Computed values

Within PBEsol, the alpha-cristobalite SiO2(001) surface (slab thickness = 5.2 Å) is found to have a specific surface energy of 2.0 J/m^2. Experiment gives SiO2 (phase not stated) a mean surface energy of 0.287 J/m². Within PET-OMAD-S (machine-learned potential), the (010) surface of TiTaSi4 [Amm2] (5.3 Å film) is found to have a specific surface energy of 2.1 J/m^2. Within PBE, the ordered Sr0.5Ca0.5O(11-20) surface [P-6m2, no. 187] (slab thickness = 3.4 Å) (remark: doubtful: it includes the strain energy of another functional's geometry) is found to have a specific surface energy of 0.7 J/m^2. Within PET-OMat-S (machine-learned potential), the (100) surface of GaAl [Aem2] (9.1 Å film) is found to have a specific surface energy of 0.7 J/m^2. the ordered InBr0.5I0.5(010) surface [Amm2, no. 38] (slab thickness = 4.6 Å) was studied in LDA, where its specific surface energy equals 0.2 J/m^2. the ordered ZnSe0.2Te0.8(11-20) surface [R3m, no. 160] (slab thickness = 8.5 Å) was studied in Stillinger-Weber (force field), where its specific surface energy equals 0.7 J/m^2. Within PET-MAD-S 1.6 (machine-learned potential), the (11-20) surface of MgZnO2 [P3m1] (8.2 Å film) is found to have a specific surface energy of 1.4 J/m^2. the Mg2CdO3(10-10) surface [P-3m1, no. 164] (slab thickness = 7.9 Å) was studied in LDA, where its specific surface energy equals 2.6 J/m^2. The (110) surface of CoCu3 [Pmmm] (4.1 Å film) was studied in PBEsol, where its specific surface energy equals 1.8 J/m^2. the hcp Cu(0001) surface (slab thickness = 4.1 Å) was studied in PBE (remark: doubtful: it includes the strain energy of another functional's geometry), where its specific surface energy equals 1.3 J/m^2. Experimentally, Cu (Fm-3m) has a mean surface energy of 1.65 J/m² (solid-vapour). Within PBEsol, the (111) surface of Ag [Fm-3m] (16.4 Å film) is found to have a specific surface energy of 1.0 J/m^2. In the lab, Ag (Fm-3m) shows a mean surface energy of 1.12 J/m² (solid at melting point). Within PBE+U, the Li2CrO3(001) surface [C2/c, no. 15] (slab thickness = 9.3 Å) (remark: doubtful: it includes the strain energy of another functional's geometry) is found to have a specific surface energy of 1.4 J/m^2.